Computed values

SrZrCo₄As₄ in C2/m, spins alternating (110) planes | PBE | near-Fermi-level density of states (DOS, window half-width ≈ 0.2 eV): 1.178 states/eV per atom | largest single-site spin moment (m_max): 0.001 μB
NaLaRu₂O₆ in Amm2, +2% biaxial strain in the (001) plane | PBE | near-Fermi-level density of states (DOS, window half-width ≈ 0.2 eV): 0.543 states/eV per atom | spin polarization ratio near the Fermi energy: -1.41 % | largest single-site spin moment (m_max): 0.462 μB | elastic strain energy: 8.885 meV per atom | direction-averaged in-plane stress σ_ip (positive for tension): 6.047 GPa
TiCo₂Be in Fm3̄m, +2.25% biaxial strain in the (110) plane, other dimensions held | PBEsol (remark: doubtful) | near-Fermi-level density of states (DOS, window half-width ≈ 0.2 eV): 0.186 states/eV per atom
Li₂InHg in Fm3̄m, at 2 GPa | WC | near-Fermi-level density of states (DOS, window half-width ≈ 0.2 eV): 0.276 states/eV per atom
TiW in P21/m, +1.5% biaxial strain in the (001) plane | rev-vdW-DF2 | near-Fermi-level density of states (DOS, window half-width ≈ 0.2 eV): 1.185 states/eV per atom | average v_F: 3.288 10⁵ m/s | elastic strain energy: 5.465 meV per atom | direction-averaged in-plane stress σ_ip (positive for tension): 3.586 GPa
PtCu2Al3 in P4/mmm | PBE | near-Fermi-level density of states (DOS, window half-width ≈ 0.2 eV): 0.264 states/eV per atom
PbAlGeH in P3m1 | LDA (VWN) | near-Fermi-level density of states (DOS, window half-width ≈ 0.2 eV): 0.121 states/eV per atom
HgAl₅ in P2/m | PBE (remark: doubtful: the k-mesh, or the interpolation on it, may be too coarse) | near-Fermi-level density of states (DOS, window half-width ≈ 0.2 eV): 0.385 states/eV per atom
GeSi₂C₂Sn in Imm2, -0.75% biaxial strain in the (010) plane | LDA | near-Fermi-level density of states (DOS, window half-width ≈ 0.2 eV): 0.240 states/eV per atom | elastic strain energy: 1.364 meV per atom | direction-averaged in-plane stress σ_ip (positive for tension): -2.137 GPa
TiCrN in P3m1 | PBEsol (remark: doubtful: the average over energy may be far from the value at the Fermi level itself, and can even change the other way) | near-Fermi-level density of states (DOS, window half-width ≈ 0.2 eV): 0.455 states/eV per atom
Ta₃SiC₄ in P4̄3m | PBEsol | near-Fermi-level density of states (DOS, window half-width ≈ 0.2 eV): 0.542 states/eV per atom
TiNi in P-6m2, at 7.5 GPa | WC | near-Fermi-level density of states (DOS, window half-width ≈ 0.2 eV): 1.267 states/eV per atom | average v_F: 2.439 10⁵ m/s
WMoP₂As₂ in Cm, -1% uniaxial strain along [001] | PBEsol | near-Fermi-level density of states (DOS, window half-width ≈ 0.2 eV): 0.185 states/eV per atom | elastic strain energy: 1.132 meV per atom | σ_uniaxial (tensile > 0): -2.302 GPa
BaCu in P6₃/mmc | r²SCAN+D4 | near-Fermi-level density of states (DOS, window half-width ≈ 0.2 eV): 0.644 states/eV per atom
δ′-niobium(III) nitride | PW91 | near-Fermi-level density of states (DOS, window half-width ≈ 0.2 eV): 0.204 states/eV per atom | average v_F: 4.519 10⁵ m/s
CuMgSe₂ in R3m, +2% uniaxial strain along [0001] | PBE+D3(BJ) | near-Fermi-level density of states (DOS, window half-width ≈ 0.2 eV): 0.579 states/eV per atom | average v_F: 3.504 10⁵ m/s